DFT results

## Sr2GeSe2S2 (Ama2)
r²SCAN+rVV10 results
field gradient Vzz (Ge): -0.33 ×10²¹ V/m²
field gradient's asymmetry (Ge): 0.08
quadrupole coupling size (Ge): 1.58 MHz
highest NQR line (Ge): 0.264 MHz
field gradient Vzz (Se): 33.1 ×10²¹ V/m²
field gradient's asymmetry (Se): 0.10

## V2IrPd (Pmmn)
r²SCAN results
field gradient Vzz (V): 2.03 ×10²¹ V/m²
field gradient's asymmetry (V): 0.82
quadrupole coupling size (V): 2.55 MHz
highest NQR line (V): 0.507 MHz
field gradient Vzz (Pd): 2.50 ×10²¹ V/m²
field gradient's asymmetry (Pd): 0.50

## La2PdGa8 (P4/mmm)
r²SCAN results
field gradient Vzz (La): 0.29 ×10²¹ V/m²
field gradient's asymmetry (La): 0.00
quadrupole coupling size (La): 1.42 MHz
highest NQR line (La): 0.305 MHz
field gradient Vzz (Pd): -2.46 ×10²¹ V/m²
field gradient's asymmetry (Pd): 0.00

## K2Cu2IrO6 (R-3m)
r²SCAN+U results
field gradient Vzz (K): -0.04 ×10²¹ V/m²
field gradient Vzz (Cu): 3.93 ×10²¹ V/m²
field gradient's asymmetry (Cu): 0.00
quadrupole coupling size (Cu): 20.9 MHz
highest NQR line (Cu): 10.4 MHz
field gradient Vzz (O): 7.41 ×10²¹ V/m²